Calculated properties

mBEEF predicts that Cs2TeCl4IBr (space group I4mm) has a formation energy per atom of -1.43 eV/atom.
PBEsol gives MgCd2STe2 (space group Cm) a volume of 30.3 A^3/atom.
AM05 gives TaV3Pt4 (space group I4/mmm) (remark: doubtful: it includes the strain energy of another functional's geometry) a formation energy per atom of -0.59 eV/atom.
r²SCAN predicts that Zn2Si (space group P-3m1) has a volume of 14.4 A^3/atom.